At the r2SCAN+rVV10 level, tetragonal Li₂BaP₂ in I4/mmm shows a net magnetic moment of 0.00 μB/atom. At the HSE06+D3 level, rhombohedral bismuth iodide shows a net magnetic moment of 0.00 μB/atom. According to r²SCAN, orthorhombic WIrPt in Pnma has a density of 21.18 g/cm³, a cohesive energy of 7.21 eV/atom and a states at Fermi level of 0.457 per eV per atom. At the r²SCAN level, orthorhombic Li₂TiWO₆ in Pnn2 shows a net magnetic moment of 0.00 μB/atom.